We ran rev-vdW-DF2 on an adsorbed Fe6 cluster on otherwise adsorbate-free wurtzite ZnO(10-10) (putative global minimum, unreacted with the surface) (remark: the same calculation in r2SCAN+rVV10 missed its lab check; a larger cell may hold a lower, longer shape; rests on an intact structure that is metastable against reacting with the surface; the flat form isn't level) and found that its Eb/n relative to isolated adatoms (positive = attractive) is 1.08 eV, its E_detach (one atom to an isolated adatom) is 1.21 eV, its energy per atom relative to the bulk metal is 1.53 eV, its binding energy per atom relative to free atoms (positive = bound) is 3.50 eV, its E_4 + E_2 − EN (adsorbed clusters, N the total number of atoms) is 1.95 eV and its E_3 + E_3 − EN (adsorbed clusters, N the total number of atoms) is 1.58 eV.
When an O atom (bonded to 3 In and 1 Ga at 1.98 to 2.32 Å) in amorphous phase of In-Ga-Zn-O with 2:1:1 cation stoichiometry (sample 8, generated by quenching, no defect introduced) is calculated with LAK on r²SCAN geometries (remark: such values missed their lab check; a learned potential made the glass), the ¹⁷O NMR quadrupolar coupling parameter C_Q is 1.80 MHz.
We ran r²SCAN ΔSCF on r²SCAN+rVV10 geometries on a surface Zr atom (bonded to 6 O, and to O of the adsorbate; 1.4 Å below the adsorbate-free surface's top heavy atom; one of 3 alike) beside intact adsorbed dicobalt hexacarbonyl tert-butylacetylene on bare monoclinic ZrO2(-111) (coverage 0.75 per nm²) (remark: its lab check passed, but had no case like this; at best metastable, as a reacted form is lower; less sure, as electrons probably drifted into a level that the hole pulls down; less sure for a transition metal in a compound) and found that its XPS chemical shift of Zr 3d5/2 from the substrate component is 0.05 eV and its final-state component of the Zr 3d5/2 CLS (referenced to the substrate line) is 0.00 eV.
We ran r²SCAN ΔSCF on r²SCAN+rVV10 geometries on a Hf atom (in C6H18HfN3; bonded to 3 N, and to 2 Si of the surface) of reacted HfCp(NMe2)3 (split into C6H18HfN3 (on Si and Ti) and C5H5 (on Ti)) on bare C54-TiSi2(001) (coverage 0.64 per nm²) (remark: its lab check passed, but had no case like this; the thin slab distorts; the surface is metastable, as it has a lower form; its calibration, in a metal, may not carry over; other products may be lower; less sure for a transition metal in a compound) and found that its Hf 4f7/2 core-level binding energy relative to EF (calibrated against one experimental peak) is 14.85 eV.
When In replacing Cd (In_Cd) in zinc-blende CdTe (charge +1, atom: Te with 1 In at 2.83 Å and 3 Cd at 2.89 Å, 2.8 Å from the defect) is calculated with r2SCAN, the net Bader charge on Te in the ground state is -0.59 e and the Te Bader charge variation ΔQ with respect to the perfect lattice is 0.01 e.
We ran r²SCAN+rVV10 on 3/4-ML F-covered GaN(0001) (ML = one F per top Ga) after uptake of 5.7 HF per nm² (1.05 nm^2 surface supercell) (remark: a rebuilt layer, which a real surface needn't reach; the polar slab has an unscreened field) and found that its modification-induced vacuum level shift, measured against the potential deep inside the slab is -0.52 eV.
We ran PBE0-D3(BJ)/SMD//B3LYP-D4 on the HF/HCl-driven aqueous cleavage of the Si-N bond in the SiO_xN_y model cluster Si(OSiH3)(NH2)2-NHSiH3 (microsolvated by 3 additional H2O, c(preassociated etchant) = 1 mol/L, competing associative path, not the lowest path found) (remark: this method missed its lab check; ωB97M-V's Si-N barriers are far below those from measured etch rates) and found that its Gibbs free energy barrier at 25 °C (largest rise from the reactants or any preceding minimum) is 33.9 kJ mol⁻¹.
When the reaction GeCl4(g) → GeCl3* + Cl* (dissociative adsorption; GeCl3 goes to the Sn atom and Cl to the Ge atom) at neighbouring atoms of two dimers in one row (bare Ge and bare Sn) on otherwise H-covered Ge(001)-2×1 (2.56 nm² cell) is calculated with r²SCAN+rVV10, the Ge-Sn bond length of the newly formed bond in the product is 2.64 angstrom and the Cl-Ge bond length of the newly formed bond in the product is 2.19 angstrom.
We ran r2SCAN on As-site-doped GaAs (F-43m) with 6.9×10²⁰ Sn atoms per cm³ (3.12% of that sublattice) (without spin-orbit coupling, periodic arrangement of neutral dopant atoms, undoped bulk r2SCAN cell dimensions) (remark: not checked against measurements) and found that its dopant scattering strength for holes 0.27 eV from the band edge at scattering vector 0.55 Å⁻¹, as rms matrix element times cell volume is 150 eV Å³.
When Al(C2H5)2Cl on aluminum-terminated D0₂₃-structured ZrAl3(110) is calculated with RPBE//rev-vdW-DF2 (remark: the same calculation in rev-vdW-DF2 missed its lab check; some starts fell apart, so it may be short-lived), the E_ads (negative if bound) is -0.49 eV and the ΔE_form (ref. Al(s), CH4(g), HCl(g), H2(g)) is 1.65 eV.
When a single Ge adatom on clean InAs(110) is calculated with transition-state theory on HSE06//r²SCAN+rVV10 with r²SCAN+rVV10's prefactor (remark: the same calculation in r2SCAN+rVV10 missed its lab check on barriers), the single-path hopping rate in the second most favourable direction at 25 °C is 0.011 s⁻¹, the single-path hopping rate in the second most favourable direction at 100 °C is 10 s⁻¹, the single-path hopping rate in the second most favourable direction at 250 °C is 25000 s⁻¹ and the single-path hopping rate in the second most favourable direction at 400 °C is 1.9e+06 s⁻¹.
When the gas-phase dissociative electron attachment e⁻ + Pt(CO)2(PMe3) → Pt(CO)2⁻ + PMe3 is calculated with ωB97M-V//ωB97X-D3(BJ) (remark: not checked against measurements), the minimum energy thermochemically required for the reaction at 0 K is 0.57 eV.
We ran PBEsol on one Nb adatom on a bare (001)-oriented surface of the tetragonal W2N polymorph with the β-Mo2N crystal structure (adsorbed without reacting with the surface) (remark: the same calculation in r2SCAN+rVV10 missed its lab check; rests on an intact structure that is metastable against reacting with the surface; the program warned about an electronic state; the surface is metastable, as it has a lower form) and found that its adatom binding energy Eb, free-atom reference (positive = bound) is 6.41 eV.
We ran HSE06 (partly with r²SCAN force constants) + T-matrix on interstitial As in diamond cubic Si [Fd-3m] (charge +1) (remark: not checked against measurements; from a small supercell, whose images affect the defect strongly) and found that its lowest resonance frequency of phonon scattering from scattering phase shifts, sharp and broad resonances alike is 2.3 THz.
When an O atom (bonded to 3 Ga; 2.50 Å from the defect) at an O vacancy holding one H (charge +1; as H on metal; the missing O was bonded to 3 Ga; nearest metals Ga at 1.7 Å, Ga at 1.9 Å, Ga at 2.8 Å, Ga at 2.9 Å and Ga at 3.2 Å) in Ga2O3 (amorphous) is calculated with r2SCAN (remark: such values missed their lab check; a learned potential made the glass), the ¹⁷O NMR quadrupolar coupling parameter C_Q is 6.01 MHz and the electric-field-gradient (EFG) asymmetry η is 0.32.
When Sc replacing Al paired with an Al monovacancy (Sc_Al–V_Al) in wurtzite AlN [P6_3mc] (charge -1, spin 1, about Cs symmetry, nucleus: N with 3 Al at 1.87 to 1.89 Å, with the most spin, mean of 2 alike) is calculated with r²SCAN on HSE06 geometries (remark: in a test radical the isotropic part was over 25% off the all-electron value), the isotropic ¹⁴N hfcc is 25.4 MHz and the dipolar hyperfine coupling T of ¹⁴N (A∥ = A_iso + 2T) is 17.7 MHz.
We ran RPBE on r²SCAN geometries on vacancy-mediated migration of W in Ag [Fm-3m] (replacing silver, with a silver-site vacancy as its partner) (remark: not checked against measurements) and found that its activation energy for migration in three dimensions is 1.12 eV, its highest transition-state energy among the impurity hops, referenced to the ground-state impurity–vacancy complex is 1.12 eV and its solute–vacancy binding energy (positive = attractive) is 0.02 eV.
We ran ωB97X-D3(BJ) on the transition state of the gas-phase protolysis RhF6 + CH3CH2OH → Rh(CH3CH2O)F5 + HF (doublet path, step 1 of 2) (remark: spin-contaminated) and found that its H-F bond distance (bond that forms during the reaction) is 1.88 angstrom and its Mayer bond order for the hydrogen–fluorine bond established in the course of the reaction is 0.06.
We ran RPBE on r²SCAN+rVV10 geometries on a shorted capacitor of polar (Pca21) Hf0.5Zr0.5O2 (001) between Ti-ended TiN(111) electrodes (8 cation planes thick, ordered alloy, rock-salt TiN strained to fit the film, abrupt single-domain model, polarization counted from cubic fluorite, with W in place of the metal of the electrode's first plane at its top interface, polarized away from the top interface) (remark: not checked against measurements; the film became distorted at an interface; the reference film became distorted at an interface) and found that its n-type barrier-height shift at the top interface compared with the unmodified one is 0.35 eV.
When HfCpCl adsorbed on Si-terminated HfSi(210) (axes b < c < a) is calculated with rev-vdW-DF2, the intramolecular Hf–Cl bond length of the adsorbed species is 2.48 angstrom.
When an O atom (bonded to 2 In and 1 Ga; 3.36 Å from the defect) at an O vacancy holding two H (charge +2; as one H on metal and a hydroxyl; the missing O was bonded to 3 Ga; nearest metals Ga at 1.9 Å, Ga at 2.0 Å, Ga at 2.4 Å, In at 3.3 Å and Ga at 3.3 Å) in amorphous In-Ga-O with In:Ga = 1:1 is calculated with r2SCAN (remark: not checked against measurements; a learned potential made the glass; without the cell's charged background, about 0.2 eV higher per unit of positive charge; with the core hole its sign may differ), the initial-state O 1s binding energy relative to the average for oxygen in the defect-free film is 0.30 eV and the initial-state O 1s core-level shift (CLS) from the same atom's binding energy in the pristine structure is 0.30 eV.
We ran r²SCAN with semicore states on an O atom (bonded to 4 Zn at 1.92 to 1.99 Å) in amorphous In-Zn-O with In:Zn = 1:5 (sample 4, generated by quenching, no defect introduced) (remark: such values missed their lab check; a learned potential made the glass) and found that its ¹⁷O NMR quadrupolar coupling parameter C_Q is 2.51 MHz.
When the reaction CH3* → CH2* + H* on Si-terminated TaSi2(10-12) precovered with 7.9 CH3 per nm² (1.53 nm² cell) is calculated with rev-vdW-DF2 (remark: this method missed its lab check on clean surfaces' barriers; the layer has a lower arrangement that the search missed; the surface itself rearranges; the layer rearranges into a higher form than its reference, and a lower one may exist), the transition-state destabilisation relative to the clean surface, both energies referenced to the gas (positive = less stable) is 0.70 eV.
We ran HSE06 on Hf replacing Al paired with Zr replacing Al (Hf_Al–Zr_Al) in α-Al2O3 [R-3c] (charge +1, spin 1/2, about C3 symmetry, nucleus: O with 3 Al at 1.84 to 1.99 Å and 1 Zr at 2.02 Å, 2.02 Å from the atom with the most spin, mean of 3 alike) (remark: the sign means little, as η is near 1) and found that its ¹⁷O quadrupolar coupling constant CQ is 2.51 MHz and its EFG asymmetry (Vxx − Vyy)/Vzz is 0.91.
We ran r²SCAN+rVV10 on r²SCAN geometries on the recoil ejection of O from the surface of O-modified Al(110) (26.7 O nm⁻² added to the bare surface) (O knocked outward at 0° to the surface normal, no atom higher, 2 O-Al bonds to the substrate, 0.90 nm² supercell at 0 K) (remark: the same calculation in r2SCAN missed its lab check on differences between elements' cohesive energies) and found that its energy required to fully detach neutral O without re-optimisation of any atomic positions is 9.01 eV.
We ran rev-vdW-DF2 on the band of the symmetric C-H stretch of CH2 bonded to C and Zn (one mode per cell) at the reacting site before the step ZnEt* → Zn* + Et* (earlier: ZnEt2 dissociates at its bond to Et) on pristine Ru(0001) slab (supercell cross-section 1.0 nm²) (remark: not checked against measurements) and found that its IR intensity per cell with the field normal to the surface is 4.1 km/mol.
When Au replacing Hf (Au_Hf) in monoclinic HfO2 [P2_1/c] (1E20 defects/cm3 of charge -3, Au shifted off its lattice site (interstitial-like, adjacent vacancy), no phonon scattering by carriers, direction-averaged) is calculated with PBEsol (partly with r²SCAN force constants) + T-matrix and Boltzmann transport (remark: the same calculation in r2SCAN missed its lab check on dopants that give free carriers; the defect's scattering is probably a little low; the host's anharmonic force constants fit less well than usual), the relative reduction in κph (300 K) is 39 % and the 300 K thermal resistivity rise due to defects is 50 m K/kW.
We ran HSE06 on a Ge vacancy near the interface of SiO2 on Si0.5Ge0.5(001) strained to Si (4.9 Å into the Si0.5Ge0.5 from interface 2, at a site bonded to 2 Ge + 2 Si, Fermi level at the VBM of Si0.5Ge0.5, against Ge) (remark: one site in one model; not checked against measurements) and found that its formation energy of the defect with charge q = 0 is 3.28 eV and its formation energy of the defect with charge q = -3 is 5.21 eV.
When an O atom (bonded to 2 In and 2 Zn; 3.84 Å from the defect) at interstitial H (charge -1; as a hydroxyl; nearest metals In at 2.7 Å, In at 2.8 Å, Zn at 2.9 Å, In at 3.2 Å and In at 3.3 Å) in amorphous In-Ga-Zn oxide (In:Ga:Zn = 10:1:1) is calculated with HSE06 on r²SCAN geometries (remark: such values missed their lab check; a learned potential made the glass; it may ionize in a larger cell; metals trap two of the electrons, and in HSE06 such forms are almost never as stable as charge +1), the ¹⁷O NMR quadrupolar coupling parameter C_Q is -2.49 MHz.
We ran PBEsol on Hf on Ga's site next to a vacancy of Ga in zinc-blende GaAs [F-43m] (in the lowest form on its migration path) (remark: a rival form or path lies close; the same calculation in r2SCAN missed its lab check) and found that its lowest diagonal component of the elastic dipole tensor in its principal axes, for charge state -2 and a Fermi level at the valence band edge (positive if it swells the crystal) is -5.5 eV, its median eigenvalue of Pij for q = -2 and EF = Ev (positive = lattice expansion) is -3.6 eV and its largest principal elastic dipole component, q = -2, Fermi level referenced to and set at the VBM (positive sign for lattice dilation) is -3.5 eV.
When a surface Ti atom (bonded to 5 O, and to O of the adsorbate; 0.6 Å below the adsorbate-free surface's top heavy atom) beside intact adsorbed AlMe2(OiPr) on pristine anatase TiO2(101) (coverage = 0.86/nm2) is calculated with r²SCAN ΔSCF on r²SCAN+rVV10 geometries (remark: its lab check passed, but had no case like this; its calibration, in a metal, may not carry over; less sure, as electrons probably drifted into a level that the hole pulls down; less sure for a transition metal in a compound), the BE(Ti 2p3/2) relative to E_vac of the surface prior to adsorption (single-line experimental calibration) is 463.35 eV.
We ran r2SCAN on a Ga atom (bonded to 4 O; 3.83 Å from the defect) at an O vacancy holding one H (charge +1; as H on metal; the missing O was bonded to 3 Ga; nearest metals Ga at 2.0 Å, Ga at 2.1 Å, Ga at 2.2 Å, In at 3.5 Å and In at 3.7 Å) in amorphous In-Ga-O with In:Ga = 1:5 (remark: not checked against measurements; a learned potential made the glass; without the cell's charged background, about 0.2 eV higher per unit of positive charge; with the core hole its sign may differ) and found that its initial-state Ga 1s binding energy relative to the average for gallium in the defect-free film is 0.00 eV and its initial-state Ga 1s core-level shift (CLS) from the same atom's binding energy in the pristine structure is 0.08 eV.